| formula | symmetry | case | method | average Mössbauer isomer shift (IS) referenced to iridium metal [mm/s] |
|---|---|---|---|---|
| monoclinic Ir4La8Pd | C2/m, No. 12 | 193Ir Mössbauer parameters | r2SCAN | 3.60 |